crystal  space group  theory  formation energy from the elements [eV atom⁻¹]
BaVO3  Cmc21  r2SCAN+U+rVV10  -2.87
LuTeBr  P4/mmm  r2SCAN+rVV10  -1.64
PtOF2  Cmc21  r2SCAN+D4  -1.14
CsSb  P212121  r2SCAN+rVV10  -0.62
Ag7Hg2Cl11  C2/m  DFT-r2SCAN  -0.67
TiTaCo  Fddd  DFT-PBE  -0.24
Cr3O7  Immm  r2SCAN+U  -1.74
Bi2Sb2TeS5  P-1  r2SCAN+D4  -0.30
K2CoPdCl6  P21/c  r2SCAN+U+rVV10  -1.41
CaRu2SiAs  P4/nmm  r2SCAN+rVV10  -0.78
pseudobrookite-type CoTi2O5  -  DFT-PBE  -2.46
elpasolite K2NaTiF6  -  DFT-r2SCAN  -3.35
ScCu4Sn  F-43m  DFT-r2SCAN  -0.21
BaTiN2  P4/nmm  r2SCAN+rVV10  -1.60
Li4RhH5  I4/mmm  DFT-r2SCAN  -0.40
CaAl2Si2  P-3m1  DFT-HSE06  -0.33
InIrS3  P21/c  DFT-r2SCAN  -0.56
LiFe2F6  P2  r2SCAN+U  -2.71
BiAlCl6  P21  r2SCAN+rVV10  -1.49
K2Ni(SeO3)2  R-3m  DFT-r2SCAN  -1.36
K2PdTe2  Immm  r2SCAN+rVV10  -0.93
CoAg8O  P4/nmm  DFT-r2SCAN  -0.15
YCrFeGe2  I-4m2  DFT-r2SCAN  -0.44
CsNbN2  P41212  DFT-PBE  -0.81